According to transition-state theory on HSE06-D3(BJ)//r2SCAN+rVV10, the reaction O-H* + AlMe2Cl → O-AlMe2* + HCl (first ligand exchange) on hydroxylated α-Al₂O₃(0001) (15.3 bridging OH nm⁻²) (lateral cell size 1.37 nm²) (remark: r2SCAN+rVV10 missed its lab check on barriers; a lower path may exist; the products lie above the transition state; the saddle may be that of another motion) has a log_10 k(100 °C) for barrier crossing by the adsorbed reactant (k in s⁻¹) of -3.0, a log_10 k(200 °C) for barrier crossing by the adsorbed reactant (k in s⁻¹) of 0.6, a log_10 k(300 °C) for barrier crossing by the adsorbed reactant (k in s⁻¹) of 2.9 and a log_10 k(400 °C) for barrier crossing by the adsorbed reactant (k in s⁻¹) of 4.5. According to transition-state theory on rev-vdW-DF2//r2SCAN+rVV10, the etch step CF4(g) → CF3 (on 3 Ti) + F (on 3 Ti) (CF4 breaking its C-F bond) on bare TiN(111), ending in Ti (0.93 nm² cell) (remark: not checked against measurements; its electronic state is in doubt; r2SCAN+rVV10's magnetism here may be an artefact) has a base-10 logarithm of the forward rate constant in s⁻¹ at 25 °C, with the adsorbed state as the initial state of 4.6. At the transition-state theory on HSE06-D3(BJ)//r2SCAN+rVV10 with a ωB97M-V cluster correction level, the reaction O-H* + GeCl4 + NMe3 → O-GeCl3* + NMe3·HCl (first ligand exchange) on α-cristobalite SiO₂(101) surface with 4.9 single silanol groups/nm² (lateral cell size 1.63 nm²) (remark: r2SCAN+rVV10 missed its lab check on barriers; the products lie above the transition state) shows a log_10 k(100 °C) for barrier crossing by the adsorbed reactant (k in s⁻¹) of 3.9, a log_10 k(200 °C) for barrier crossing by the adsorbed reactant (k in s⁻¹) of 5.6, a log_10 k(300 °C) for barrier crossing by the adsorbed reactant (k in s⁻¹) of 6.6 and a log_10 k(400 °C) for barrier crossing by the adsorbed reactant (k in s⁻¹) of 7.4. According to transition-state theory on HSE06-D3(BJ)//r2SCAN+rVV10, the reaction Ga(C2H5)3(g) → Ga(C2H5)2* + C2H5* (dissociative adsorption) at the two atoms of one dimer (bare As and bare As) on clean InAs(001)(2×4)-β2 (dimer of the uppermost layer, lateral cell area of 2.96 nm²) (remark: r2SCAN+rVV10 missed its lab check on barriers) has a base-10 logarithm of the rate constant (s⁻¹) at 400 °C, with the adsorbed state as the initial state of 3.7, a base-10 logarithm of the rate constant (s⁻¹) at 550 °C, with the adsorbed state as the initial state of 5.4 and a base-10 logarithm of the rate constant (s⁻¹) at 700 °C, with the adsorbed state as the initial state of 6.5. At the transition-state theory on HSE06-D3(BJ)//r2SCAN+rVV10 level, the reaction SiF4(g) → SiF3* + F* (dissociative adsorption; SiF3 goes to the Si rest atom and F to the Si adatom) at an adatom and the nearest rest atom (bare Si and bare Si) on adsorbate-free Si(111)-2×2 with adatoms (lateral cell size 1.54 nm²) (remark: r2SCAN+rVV10 missed its lab check on barriers) shows a log_10 k(800 °C) for barrier crossing by the adsorbed reactant (k in s⁻¹) of 10.2. At the transition-state theory on r2SCAN+rVV10 level, the reaction Ti(NMe2)4 → Ti(NMe2)3* + NMe2* (dissociative adsorption) on bare Re(0001) facet (lateral cell area of 1.05 nm²) (remark: this method missed its lab check on barriers) shows a base-10 logarithm of the rate constant (s⁻¹) at 100 °C, with the adsorbed state as the initial state of 2.3, a base-10 logarithm of the rate constant (s⁻¹) at 200 °C, with the adsorbed state as the initial state of 4.6, a base-10 logarithm of the rate constant (s⁻¹) at 300 °C, with the adsorbed state as the initial state of 6.1 and a base-10 logarithm of the rate constant (s⁻¹) at 400 °C, with the adsorbed state as the initial state of 7.1. According to transition-state theory on r2SCAN+rVV10, the reaction H* + H* → H2(g) (recombinative desorption) at two bonded surface atoms (Al-H and Sb-H) on AlSb (110) surface, otherwise clean (lateral cell area of 1.61 nm²) (remark: this method missed its lab check on barriers) has a base-10 logarithm of the barrier-crossing rate constant in s⁻¹ at 400 °C of 6.0, a base-10 logarithm of the barrier-crossing rate constant in s⁻¹ at 550 °C of 7.3 and a base-10 logarithm of the barrier-crossing rate constant in s⁻¹ at 700 °C of 8.2. According to transition-state theory on HSE06-D3(BJ)//r2SCAN+rVV10 with a CCSD(T) cluster correction, the reaction CH3* + H* → CH4(g) (recombinative desorption) at two top atoms that face each other across a trough (Ge-CH3 and Ge-H) on Si(110) surface with its remaining dangling bonds terminated by H (lateral cell area of 1.25 nm²) (remark: r2SCAN+rVV10 missed its lab check on barriers; a state with two lone dangling bonds may have a lower, spin-polarized form) has a log k (base 10, s⁻¹) relative to the beginning of the reaction pathway, T = 400 °C of -7.4, a log k (base 10, s⁻¹) relative to the beginning of the reaction pathway, T = 600 °C of -2.7, a log k (base 10, s⁻¹) relative to the beginning of the reaction pathway, T = 800 °C of 0.3 and a log k (base 10, s⁻¹) relative to the beginning of the reaction pathway, T = 1000 °C of 2.3. According to transition-state theory on HSE06-D3(BJ)//r2SCAN+rVV10, the reaction O-H* + In(acac)3 → O-In(acac)2* + Hacac (first ligand exchange) on hydroxylated (110) face of rutile SnO₂ with 4.7 terminal OH and 4.7 bridging OH per nm² (lateral cell area of 1.29 nm²) (remark: r2SCAN+rVV10 missed its lab check on barriers; crowded by its periodic images; sensitive to the slab's thickness; the products lie above the transition state; the saddle may be that of another motion) has a base-10 logarithm of the rate constant (s⁻¹) at 100 °C, with the adsorbed state as the initial state of 10.1, a base-10 logarithm of the rate constant (s⁻¹) at 200 °C, with the adsorbed state as the initial state of 10.7, a base-10 logarithm of the rate constant (s⁻¹) at 300 °C, with the adsorbed state as the initial state of 11.1 and a base-10 logarithm of the rate constant (s⁻¹) at 400 °C, with the adsorbed state as the initial state of 11.4. According to transition-state theory on HSE06-D3(BJ)//r2SCAN+rVV10, the reaction AlCl3(g) → AlCl2* + Cl* (dissociative adsorption; AlCl2 goes to the N atom and Cl to the Ga atom) at two top atoms that face each other across a trough (bare Ga and bare N) on clean GaN (101̄0) (lateral cell area of 1.32 nm²) (remark: r2SCAN+rVV10 missed its lab check on barriers) has a base-10 logarithm of the rate constant (s⁻¹) at 700 °C, with the adsorbed state as the initial state of 11.0, a base-10 logarithm of the rate constant (s⁻¹) at 900 °C, with the adsorbed state as the initial state of 11.2 and a base-10 logarithm of the rate constant (s⁻¹) at 1100 °C, with the adsorbed state as the initial state of 11.4. According to transition-state theory on rev-vdW-DF2//r2SCAN+rVV10, the etch step (*N)2SiF2 + HF(g) → (*N)SiF3 + *NH (HF breaking the Si-N back bond, with a neighbouring group of the surface as the proton's relay; once the site has reacted with 1 HF) on amorphous Si3N4 with 4.3 NH2 and 4.3 NH per nm² (at the Si that starts bonded to F at 1.59, F at 1.61, N at 1.73 and N at 1.75 Å, whose 1.73 Å bond breaks, 1.16 nm² cell) (remark: r2SCAN+rVV10 missed its lab check on barriers; a proton is already shared or passed in the adsorbed state; its edge-sharing tetrahedra may be unusually reactive; one patch of a glass that a learned potential made; one site of one small amorphous model; the surface is metastable, as it has a lower form) has a log10 of the forward rate constant (s⁻¹) at 25 °C, starting from the adsorbed reactant of -19.6, a log10 of the forward rate constant (s⁻¹) at 250 °C, starting from the adsorbed reactant of -5.7 and a log10 of the forward rate constant (s⁻¹) at 600 °C, starting from the adsorbed reactant of 1.7. According to transition-state theory on r2SCAN+rVV10, the etch step *TaCl2 + *Cl → TaCl3(g) (the Ta is an adatom, and takes Cl from the terrace) on Ta(110) with a terrace Cl coverage of 4.9 nm⁻² (A = 1.23 nm² per surface cell) (remark: not checked against measurements; a higher saddle may lie on the way; the products lie above the transition state) has a log10 of the first-order rate constant k (s⁻¹) for crossing the barrier at 25 °C of 5.3, a log10 of the first-order rate constant k (s⁻¹) for crossing the barrier at 250 °C of 8.4 and a log10 of the first-order rate constant k (s⁻¹) for crossing the barrier at 600 °C of 10.0. At the transition-state theory on r2SCAN+rVV10 level, the reaction Ga(C2H5)3(g) → Ga(C2H5)2* + C2H5* (dissociative adsorption) at two bonded surface atoms (bare Ge and bare Ge) on Ge(110) surface with its remaining dangling bonds terminated by H (lateral cell area of 1.36 nm²) (remark: this method missed its lab check on barriers; a lower path may exist) shows a base-10 logarithm of the rate constant (s⁻¹) at 300 °C, with the adsorbed state as the initial state of 11.2, a base-10 logarithm of the rate constant (s⁻¹) at 400 °C, with the adsorbed state as the initial state of 11.4 and a base-10 logarithm of the rate constant (s⁻¹) at 500 °C, with the adsorbed state as the initial state of 11.5. At the transition-state theory on ωB97M-V//r2SCAN+rVV10 level, the reaction O-H* + O-Ti(OEt)3* → (O)2Ti(OEt)2* + EtOH (later ligand exchange; following O-H* + Ti(OEt)4 → O-Ti(OEt)3* + EtOH; the grafted Ti is bonded to one O and one OH of the surface) on hydroxylated anatase-phase TiO₂ (001), terminal OH site density 4.7 per nm² (lateral cell area of 1.28 nm²) (remark: r2SCAN+rVV10 missed its lab check on barriers; a higher saddle may lie on the way; a lower path may exist; the products lie above the transition state) shows a base-10 logarithm of the barrier-crossing rate constant in s⁻¹ at 100 °C of 2.4, a base-10 logarithm of the barrier-crossing rate constant in s⁻¹ at 200 °C of 4.8, a base-10 logarithm of the barrier-crossing rate constant in s⁻¹ at 300 °C of 6.4 and a base-10 logarithm of the barrier-crossing rate constant in s⁻¹ at 400 °C of 7.5. According to transition-state theory on ωB97M-V//r2SCAN+rVV10, the etch step *SH + *SH → *S + H2S(g) (H2S forming from SH and a neighbouring SH; once the site has reacted with 2 HBr) on clean zincblende ZnS(110) (A = 1.22 nm² per surface cell) (remark: not checked against measurements; the initial surface may have a lower form) has a log10 of the first-order rate constant k (s⁻¹) for crossing the barrier at 25 °C of -5.5, a log10 of the first-order rate constant k (s⁻¹) for crossing the barrier at 250 °C of 2.6 and a log10 of the first-order rate constant k (s⁻¹) for crossing the barrier at 600 °C of 6.8. At the transition-state theory on rev-vdW-DF2//r2SCAN+rVV10 level, the reaction TiCl2* → TiCl* + Cl* (further dissociation; following TiCl4 → TiCl3* + Cl* and then TiCl3* → TiCl2* + Cl*; the grafted Ti is bonded to four Co of the surface) on bare Co(0001) facet (lateral cell area of 0.84 nm²) (remark: not checked against measurements) shows a base-10 logarithm of the barrier-crossing rate constant in s⁻¹ at 100 °C of 4.1, a base-10 logarithm of the barrier-crossing rate constant in s⁻¹ at 200 °C of 5.9, a base-10 logarithm of the barrier-crossing rate constant in s⁻¹ at 300 °C of 7.1 and a base-10 logarithm of the barrier-crossing rate constant in s⁻¹ at 400 °C of 7.9.